At the r²SCAN level, Ca1 Hf1 N2 in R-3m shows a highest phonon frequency ω_max of 650 cm-1, a phonon band center of 333 cm-1, a Debye temperature from the mean phonon frequency of 639 K, a maximum phonon gap of 0 cm-1, an energy of zero-point lattice vibrations of 61.9 meV/atom and a specific heat cv at 298 K of 0.320 J/g·K.